Formula; Symmetry; System; Method; Remark; Result
HfMgSc2; R-3m, No. 166; -; rVV10; doubtful: it includes the strain energy of another functional's geometry; formation enthalpy 0.01 eV per atom
CoRhSi2Sr; I-4m2, No. 119; neutral Co vacancy (V_Co), 25-atom supercell; HSE12s; -; electronic density of states near the Fermi level (within about 0.4 eV) 0.294 states/eV per atom
chalcopyrite zinc germanium phosphide; I-42d, No. 122; Mo at the Zn position (Mo_Zn), 1 in every 8 substituted; PBEsol; -; substitution energy E_sub 1.68 eV
Ge2InKO6; C2/c, No. 15; (001) slab, film thickness 10.9 Å; r2SCAN+D3(BJ)-ATM; -; ionisation energy 6.19 eV